Formula & Symmetry & System & Functional & Remark & Result & expt. \\
\hline
Ti3Pt2PdZnIn2 & Amm2 & - & DFT-PBEsol & - & electronic density of states near the Fermi level (within about 0.4 eV) 0.655 states/eV per atom & - \\
tetragonal Au$_4$AgMgCa & No. 119 & - & DFT-r2SCAN & - & electronic density of states near the Fermi level (within about 0.4 eV) 0.294 states/eV per atom; ΔH$_{mix}$ relative to CaMgAg$_5$ (I$\bar{4}$m2) and CaMgAu$_5$ (I$\bar{4}$m2) -51.04 meV atom⁻¹ & - \\
monoclinic Al$_6$CuNi$_2$Pt$_3$ & No. 10 & Fe$_\text{Ni}$, 1 in 4 & DFT-r2SCAN & - & electronic density of states near the Fermi level (within about 0.4 eV) 0.334 states/eV per atom; spin polarization near the Fermi level -1.51 %; largest atomic spin magnetic moment 1.614 μB & - \\
AlSbSe4 & C2/m & neutral Sb vacancy, 36-atom cell & rVV10 & - & electronic density of states near the Fermi level (within about 0.4 eV) 0.288 states/eV per atom & - \\
trigonal Cu$_3$Sc$_3$SiGe$_2$ & No. 157 & Zn$_\text{Cu}$, 1 in 9 & DFT-PBEsol & - & electronic density of states near the Fermi level (within about 0.4 eV) 0.274 states/eV per atom & - \\
cubic inverse perovskite SnBa$_3$N & - & Sn$_\text{i}^{0}$, 40-atom cell & DFT-HSE06 & - & electronic density of states near the Fermi level (within about 0.4 eV) 0.696 states/eV per atom & - \\
magnetite (Fe3O4) & Fd-3m & - & LDA+SOC & - & electronic density of states near the Fermi level (within about 0.4 eV) 1.181 states/eV per atom; largest atomic spin magnetic moment 3.179 μB; largest absolute orbital contribution to an atom's magnetic moment 0.107 μB & ordered moment 3.7 μB (powder, for Fe, 298 K, B (octahedral) site, room temperature uncertain) \\
Hf2Ta2V3C7 & R-3m & Zr substituting for Hf, 16.7% Zr & DFT-PBEsol & - & electronic density of states near the Fermi level (within about 0.4 eV) 0.417 states/eV per atom & - \\
cubic NiSb$_2$ & No. 205 & V$_\text{Sb}^{0}$, 24-atom cell & DFT-r2SCAN & - & electronic density of states near the Fermi level (within about 0.4 eV) 0.415 states/eV per atom & - \\
1T-PdTe$_2$ & - & Cl$_\text{Te}$, 1 in 36 & DFT-PBEsol & - & electronic density of states near the Fermi level (within about 0.4 eV) 0.475 states/eV per atom & - \\
tetragonal CuNb$_2$Ti & No. 99 & - & DFT-r2SCAN & - & electronic density of states near the Fermi level (within about 0.4 eV) 0.978 states/eV per atom & - \\
rhombohedral CuRu$_3$Ta$_2$Ti$_2$ & No. 160 & Ta$_\text{Ru}^{0}$ (site 2 of 3), 32-atom cell & optB88-vdW & - & electronic density of states near the Fermi level (within about 0.4 eV) 0.674 states/eV per atom & - \\
hexagonal CoTiSi & No. 189 & Au$_\text{Si}$ (next to 6 Co and 3 Ti), 1 in 9 & DFT-PBEsol & - & electronic density of states near the Fermi level (within about 0.4 eV) 0.740 states/eV per atom & - \\
hexagonal Ni$_2$Ge & No. 189 & - & SOGGA & - & electronic density of states near the Fermi level (within about 0.4 eV) 0.504 states/eV per atom & - \\
cubic TiMg$_7$H$_{16}$ & No. 225 & - & BLYP & - & electronic density of states near the Fermi level (within about 0.4 eV) 0.115 states/eV per atom; largest atomic spin magnetic moment 1.196 μB & - \\
VFeP & Pnma & - & AM05 & - & electronic density of states near the Fermi level (within about 0.4 eV) 0.788 states/eV per atom & - \\
tetragonal InZnLa$_2$ & No. 123 & V$_\text{In}^{0}$, 32-atom cell & vdW-DF3-opt1 & - & electronic density of states near the Fermi level (within about 0.4 eV) 0.955 states/eV per atom & - \\
FeB-type HfSi & Pnma & neutral Hf vacancy, 32-atom cell & DFT-r2SCAN & - & electronic density of states near the Fermi level (within about 0.4 eV) 0.338 states/eV per atom & - \\
hexagonal GaCuHf$_4$C$_2$ & No. 187 & Ga$_\text{Hf}^{0}$ (site 2 of 2), 32-atom cell & DFT-r2SCAN & - & electronic density of states near the Fermi level (within about 0.4 eV) 0.417 states/eV per atom & - \\
MgHfCuZn & F-43m & neutral Hf-on-Cu antisite, 32-atom cell & DFT (LDA) & - & electronic density of states near the Fermi level (within about 0.4 eV) 0.459 states/eV per atom & - \\
Ca3LaZn8 & P3 & - & DFT-HSE06 & - & electronic density of states near the Fermi level (within about 0.4 eV) 0.394 states/eV per atom & - \\
BaLaTe2 & P4/mmm & - & MS-PBEl & - & electronic density of states near the Fermi level (within about 0.4 eV) 0.508 states/eV per atom & - \\
tetragonal La$_2$SbTe$_3$ & No. 129 & - & HISS & doubtful & electronic density of states near the Fermi level (within about 0.4 eV) 0.156 states/eV per atom & - \\
monoclinic In$_3$Y & No. 12 & - & r2SCAN+rVV10 & - & electronic density of states near the Fermi level (within about 0.4 eV) 0.382 states/eV per atom & - \\